{"formula": "TiBr4 adsorbed on Ru(0001) precovered with 1 ML H in fcc hollows", "case": "0.99 intact molecules per nm²", "xc": "r2SCAN+rVV10", "shortest nonbonded distance from adsorbate Br to surface Ru [Å]": 3.94, "largest change in Br-Ti bond length on adsorption [Å]": 0.005}